## 180° ferroelectric domain wall parallel to (100) in the polar orthorhombic (Pca2_1) phase of ZrO<sub>2</sub>, with the tetragonal pattern reversed and the polar layers in register, at +2% biaxial strain across the polar axis
LDA on r2SCAN+rVV10 geometries results
remark: not checked against measurements
σ<sub>DW</sub>: 272.2 mJ/m²
coherent wall-motion barrier per step with O passing through the cation plane: 22.6 mJ/m²